First-principles data

RPBE run on BiIn2Te3 in Immm, (001) surface (remark: relaxed again to a volume 10% larger than its try's) finished: adsorption energy of CO by RPBE = -0.02 eV, adsorption energy of COOH by RPBE = 0.13 eV, adsorption energy of CO less that of COOH by RPBE = -0.15 eV
RPBE run on Zr2Ni3Al5(100) slab in No. 36, slab: large finished: adsorption energy of CO by RPBE = -1.847 eV
RPBE run on Sr2CeIrO6 in P21/c, (001) surface finished: adsorption energy of CO by RPBE = -2.371 eV
RPBE run on ScHf2N3(10-12) slab in No. 164 finished: adsorption energy of CO by RPBE = -0.61 eV
RPBE run on Zr2CoGe2(001) slab in No. 12, slab: large finished: adsorption energy of CO by RPBE = -1.842 eV
RPBE run on Hf2Ge(100) slab in No. 140, slab: large finished: adsorption energy of CO by RPBE = -2.715 eV
RPBE run on Cu5S4 in I-42m, (112) surface (remark: relaxed again to a volume 8% larger than its try's) finished: adsorption energy of CO by RPBE = -0.63 eV, adsorption energy of COOH by RPBE = -0.61 eV, adsorption energy of CO less that of COOH by RPBE = -0.02 eV
RPBE run on Zr5Pb3Sn in P63/mcm, (10-10) surface finished: adsorption energy of CO by RPBE = -2.174 eV
RPBE run on MgRuGe(001) slab in No. 129, slab: large finished: adsorption energy of CO by RPBE = -0.53 eV
RPBE run on SrRh2Ge2(001) slab in No. 139 finished: adsorption energy of CO by RPBE = -0.525 eV
RPBE run on Sb3Se4 in C2/m, (001) surface finished: adsorption energy of CO by RPBE = -0.01 eV
RPBE run on MgZr2Cu(001) slab in No. 123 (remark: relaxed again to a c axis 10% longer than its try's) finished: adsorption energy of CO by RPBE = -3.30 eV
RPBE run on TaMoN in P4/nmm, (100) surface, slab: large finished: adsorption energy of CO by RPBE = -2.554 eV
RPBE run on Ta4Nb3Pt(110) slab in No. 123 finished: adsorption energy of CO by RPBE = -2.55 eV
RPBE run on PtAg2S(110) slab in No. 63 finished: adsorption energy of CO by RPBE = -0.12 eV, adsorption energy of COOH by RPBE = 0.30 eV, adsorption energy of CO less that of COOH by RPBE = -0.42 eV
RPBE run on Mo2GaC MAX phase in P63/mmc, (10-10) surface finished: adsorption energy of CO by RPBE = -1.434 eV
RPBE run on PtGe2 (platinum digermanide) in No. 58, (101) surface finished: adsorption energy of CO by RPBE = -0.75 eV, adsorption energy of COOH by RPBE = -0.05 eV, adsorption energy of CO less that of COOH by RPBE = -0.70 eV
RPBE run on CsAlO2 (cesium aluminate) in No. 227, (111) surface finished: adsorption energy of CO by RPBE = -0.33 eV, adsorption energy of H2O by RPBE = -0.80 eV, adsorption energy of CO less that of H2O by RPBE = 0.48 eV
RPBE run on Nb2CH2 in P-3m1, (0001) surface finished: adsorption energy of CO by RPBE = -0.66 eV
RPBE run on In3Te(001) slab in No. 74 (remark: relaxed again to a c axis 7% longer than its try's) finished: adsorption energy of CO by RPBE = -0.01 eV, adsorption energy of COOH by RPBE = 0.25 eV, adsorption energy of CO less that of COOH by RPBE = -0.26 eV
RPBE run on MgPd6Sb(201) slab in No. 123 finished: adsorption energy of CO by RPBE = -1.69 eV
RPBE run on HfMn6Sn6(0001) slab in No. 191 finished: adsorption energy of CO by RPBE = -1.20 eV, adsorption energy of COOH by RPBE = -0.12 eV, adsorption energy of CO less that of COOH by RPBE = -1.08 eV
RPBE run on ordered Hf0.5Ti0.5N(10-14) slab in No. 166 finished: adsorption energy of CO by RPBE = -0.688 eV
RPBE run on TiW3 in Immm, (010) surface, slab: large finished: adsorption energy of CO by RPBE = -2.44 eV